Computed values

- ScHf2Ga2 (space group P4/mbm): r2SCAN electrons per atom (filled shells, Sc 3d) 1.7, band centre from the Fermi level (filled shells, Sc 3d) -1.28 eV, electrons per atom (filled shells, Hf 5d) 3.0, band centre from the Fermi level (filled shells, Hf 5d) -1.68 eV, electrons per atom (filled shells, Ga 4s) 1.1, band centre from the Fermi level (filled shells, Ga 4s) -6.79 eV
- KGa3Cl8 (space group C2/m): r²SCAN+rVV10 shifted to the HSE06 gap refractive index at 589 nm (at 28° from a) 1.74, refractive index at 589 nm (along b) 1.74, refractive index at 589 nm (at 29° from c) 1.78
- Hf4PtAg (space group P4/mmm): r2SCAN states at Fermi level with spin-orbit coupling 0.54 per eV per atom
- La2AgGa2 (space group C2/m): r2SCAN interband ε2 (0.5 eV) 55, interband ε2 (0.75 eV) 43, interband ε2 (1 eV) 34, interband ε2 (1.25 eV) 27, interband ε2 (1.5 eV) 23, interband ε2 (2 eV) 19
- CoH2Br2 (space group C2/m): r²SCAN+U+rVV10 shifted to the HSE06 gap refractive index at 589 nm (at 7° from c) 1.81, refractive index at 589 nm (along b) 1.89, refractive index at 589 nm (nearly perpendicular to the bc plane) 1.91
- MgPdCuGa (space group F-43m): r2SCAN wavelength (dip in reflectance) 520 nm, reflectance (dip in reflectance) 17 %
- Ba2InSe4 (space group P21/m): r²SCAN+rVV10 states at the Fermi level 0.071 per eV per atom
- La2AlSi2 (space group P4/mbm): r2SCAN mean interband ε2 from 800 to 2500 nm 24
- Zr2IrGa3 (space group Cm): r2SCAN elastic constant (C46) 4.4 GPa
- CuFe5(PO4)6 (space group R3): r²SCAN+U electron mass (in the ab plane) 10 m_e, electron mass (along c) 25 m_e
- CuNiTe (space group F-43m): r2SCAN reflectance (450 nm) 50 %, reflectance (550 nm) 35 %, reflectance (633 nm) 32 %, reflectance (650 nm) 31 %
- AgMgGaF6 (space group P-31c): r2SCAN gap slope with pressure -55.2 meV/GPa, computed gap slope with log volume 2.74 eV, computed least direct gap slope with log volume 2.74 eV, hydrostatic bulk modulus 49.7 GPa
- LiScPaS4 (space group Imma): r2SCAN nearest neighbours (Li–S) 2.51 Å, nearest neighbours (Sc–S) 2.61 Å, nearest neighbours (Pa–S) 2.72 Å
- Ba4Sr3Zn (space group P4/mmm): r2SCAN states at the Fermi level 0.71 per eV per atom
- Sc3C2F (space group Immm): r2SCAN absorption of a small sphere in water (400 to 700 nm) 13 μm²/μm³, absorption of a small sphere in water (700 to 1350 nm) 5.0 μm²/μm³
- BaLaCuSeS2 (space group Cmcm): r²SCAN+rVV10 energy of formation -1.94 eV per atom
- Ca4InSnN2 (space group Amm2): r2SCAN reflectance (450 nm) 40 %, reflectance (550 nm) 48 %, reflectance (633 nm) 50 %, reflectance (650 nm) 49 %
- KCu2H3Se2O10 (space group C2/m): HSE06 computed least direct gap 3.93 eV
- SrCo3Pd4O12 (space group Im-3): r²SCAN+U log moment slope with log volume 0.53, hydrostatic bulk modulus 204 GPa
- TiFe12 (space group I4/mmm): r2SCAN nearest neighbours (Fe–Fe) 2.36 Å, nearest neighbours (Ti–Fe) 2.96 Å
- Ag4Br2Cl2F (space group C2/m): r2SCAN mean spins with what they induce (Br) 0.09 μB, mean spins with what they induce (Cl) 0.05 μB
- weberite-type Gd3NbO7 (space group C2221): r²SCAN shifted to the HSE06 gap refractive index at 589 nm (along a) 2.15, refractive index at 589 nm (along b) 2.15, refractive index at 589 nm (along c) 2.09
- C13H14N3O4P (space group C2): r2SCAN r2SCAN gap without the coupling 2.65 eV
- C12H9InO6 (space group Pmc21): r²SCAN+rVV10 shifted to the HSE06 gap refractive index at 589 nm (along a) 2.29, refractive index at 589 nm (along b) 1.63, refractive index at 589 nm (along c) 1.95